Calculated properties

Co₃GeSi₅ (P3m1), wavelength: 555, thickness: 10 by PBEsol, for the best-conducting or the mean polarisation (remark: above a zero of ε1 at 1.72 eV that is too damped to count) => energy of the lowest plasmon for the best-conducting or the mean polarisation 21.09 eV
Ca₃Pb₆ThTl₂ (P-3m1) by r2SCAN+rVV10 => formation energy -0.3 eV/atom
Al₆Ca₆Ga₆Hf₆La₆O₄₈SbSc (R-3) by r2SCAN meta-GGA => net magnetic moment 0.0 μB/atom
AlCuS₄Zn₂ (I-4) by r2SCAN meta-GGA => density 3.83 g/cm³, energy above competing phases 3 meV/atom, cohesive energy 3.74 eV/atom